When an In atom (neighbours O at 2.09, 2.14, 2.14, 2.19, 2.30 and 2.49 Å; nearest metal Ga at 3.25 Å; 2.03 Å from the defect) at an O vacancy (charge +2; the missing O was bonded to 2 In and 1 Ga; nearest metals In at 2.0 Å, In at 2.1 Å, Ga at 2.4 Å, In at 2.9 Å and Ga at 3.4 Å) in amorphous ternary oxide containing indium and gallium in a mole ratio of 2 to 1 is calculated with DFT (r2SCAN) (remark: such values missed their lab check, which had only other elements; a learned potential made the glass; includes a lasting rearrangement of the glass), the ¹¹⁵In quadrupolar coupling constant C_Q is -237 MHz and the quadrupolar asymmetry parameter η_Q is 0.73.

We ran DFT (r2SCAN) on an In atom (bonded to 6 O at 2.08 to 2.41 Å) in amorphous ternary oxide containing indium and zinc in a mole ratio of 5 to 1 (melt-quench model no. 4, without defects) (remark: such values missed their lab check, which had only other elements; a learned potential made the glass; the sign means little, as η is near 1) and found that its ¹¹⁵In quadrupolar coupling constant C_Q is 217 MHz and its quadrupolar asymmetry parameter η_Q is 0.93.

When an In atom (bonded to 5 O at 2.06 to 2.21 Å) in amorphous ternary oxide containing indium and zinc in a mole ratio of 2 to 1 (melt-quench model no. 3, without defects) is calculated with DFT (r2SCAN) (remark: such values missed their lab check, which had only other elements; a learned potential made the glass; the sign means little, as η is near 1), the ¹¹⁵In quadrupolar coupling constant C_Q is -104 MHz and the quadrupolar asymmetry parameter η_Q is 1.

We ran HSE06 on r2SCAN geometries on an In atom (bonded to 5 O; 2.87 Å from the defect) at an O vacancy (charge 0; the missing O was bonded to 3 In and 1 Zn; nearest metals In at 2.1 Å, In at 2.1 Å, Zn at 2.6 Å, In at 2.9 Å and Zn at 3.7 Å) in amorphous 10:1:1 indium-gallium-zinc oxide (remark: such values missed their lab check, which had only other elements; a learned potential made the glass) and found that its ¹¹⁵In quadrupolar coupling constant C_Q is -388 MHz.

When an In atom (bonded to 6 O at 2.05 to 2.43 Å) in amorphous In2O3 (melt-quench model no. 7, without defects) is calculated with DFT (r2SCAN) (remark: such values missed their lab check, which had only other elements; a learned potential made the glass), the ¹¹⁵In quadrupolar coupling constant C_Q is -315 MHz and the quadrupolar asymmetry parameter η_Q is 0.57.

When an In atom (bonded to 4 O; to 5 O without the defect; 2.04 Å from the defect) at an O vacancy with one H 2.5 Å away (charge -1; as H on metal; the missing O was bonded to 4 In; the metals nearest to the vacant site are In at 1.9 Å, In at 2.0 Å, In at 2.0 Å, In at 2.4 Å and In at 3.7 Å) in amorphous In-Ga-Zn oxide (In:Ga:Zn = 4:1:1) is calculated with DFT (r2SCAN) (remark: such values missed their lab check, which had only other elements; a learned potential made the glass; the structure isn't a minimum in HSE06; it may ionize in a larger cell; metals trap two of the electrons, and in HSE06 such forms are almost never as stable as charge +1; includes a lasting rearrangement of the glass), the ¹¹⁵In quadrupolar coupling constant C_Q is 193 MHz and the quadrupolar asymmetry parameter η_Q is 0.33.

We ran HSE06 on r2SCAN geometries on an In atom (bonded to 6 O; 3.90 Å from the defect) at an O vacancy (charge 0; the missing O was bonded to 3 Ga; nearest metals Ga at 1.9 Å, Ga at 2.2 Å, Ga at 2.4 Å, Ga at 2.6 Å and Ga at 3.9 Å) in amorphous ternary oxide containing indium and gallium in a mole ratio of 1 to 5 (remark: such values missed their lab check, which had only other elements; a learned potential made the glass; the sign means little, as η is near 1) and found that its ¹¹⁵In quadrupolar coupling constant C_Q is 157 MHz.

We ran HSE06 on r2SCAN geometries on an In atom (bonded to 6 O at 2.09 to 2.23 Å) in amorphous 3:2:1 indium-gallium-zinc oxide (melt-quench model no. 4, without defects) (remark: such values missed their lab check, which had only other elements; a learned potential made the glass) and found that its ¹¹⁵In quadrupolar coupling constant C_Q is -186 MHz.

When an In atom (bonded to 5 O at 2.02 to 2.28 Å) in amorphous ternary oxide containing indium and gallium in a mole ratio of 1 to 2 (melt-quench model no. 6, without defects) is calculated with HSE06 on r2SCAN geometries (remark: such values missed their lab check, which had only other elements; a learned potential made the glass), the ¹¹⁵In quadrupolar coupling constant C_Q is 360 MHz.

When an In atom (bonded to 5 O at 2.08 to 2.17 Å) in amorphous In-Ga-Zn oxide (In:Ga:Zn = 2:3:1) (defect-free, quenched sample 7) is calculated with DFT (r2SCAN) (remark: such values missed their lab check, which had only other elements; a learned potential made the glass; the sign means little, as η is near 1), the ¹¹⁵In quadrupolar coupling constant C_Q is 161 MHz and the quadrupolar asymmetry parameter η_Q is 0.94.